Calculated properties

Within PET-OMAD-S (machine-learned potential), AuInTe2 in P1 is found to have a ΔEf of -0.1 eV atom⁻¹.
orthorhombic IrCo2Al3 in Cmmm, No. 65 was studied in PBEsol, where its ΔEf equals -0.7 eV atom⁻¹.
Within SCAN, hexagonal TaMoRh6 in P-6m2, No. 187 (remark: doubtful: it includes the strain energy of another functional's geometry) is found to have a ΔEf of -0.5 eV atom⁻¹.
Within RPA@r2SCAN, cubic WMoPtAl in F-43m, No. 216 is found to have a ΔEf of -0.1 eV atom⁻¹.
trigonal Na2CdSe2 in P3m1, No. 156 was studied in r2SCAN, where its ΔEf equals -1.1 eV atom⁻¹.
orthorhombic AlAsO4 in Cmmm, No. 65 was studied in LDA (remark: doubtful: it includes the strain energy of another functional's geometry), where its ΔEf equals -2.4 eV atom⁻¹. When AlAsO4 (P3121) is measured, the formation enthalpy is -1431.1 kJ/mol, or -2.4721 eV/atom (298.15 K).
Heusler-type Mn3Si was studied in MACE-MPA-0 (machine-learned potential), where its ΔEf equals -0.3 eV atom⁻¹. In the lab, it shows a formation enthalpy of -137 kJ/mol (298 K).
Within LDA, rhombohedral BaCu2In in R-3m, No. 166 is found to have a ΔEf of -0.1 eV atom⁻¹.